According to r²SCAN+rVV10 on rev-vdW-DF2 geometries, an ordered monolayer of the carboxylic acid C12H24O2 (R-COOH → RCOO* + H*, R = undecyl, H* on a surface anion) on uncoated GaN(10-10) substrate (areal density 2.43 nm⁻², 2-molecule supercell) (remark: this kind of calculation missed its lab check; such changes were mostly too negative) has a work function shift relative to the uncoated surface, from the vacuum potential step in the absence of band bending of -1.04 eV.